{"compound": "CoIr5(10-10) slab", "space_group": "P-62m", "system": "4.0 Å film", "method": "PBEsol+SOC", "remark": "not the ground state", "theoretical band gap E_g [eV]": 0.0}
{"compound": "CrW3V4(110) slab", "space_group": "P4/mmm", "system": "8.5 Å film", "method": "DFT (r2SCAN)", "vacuum work function [eV]": 4.9}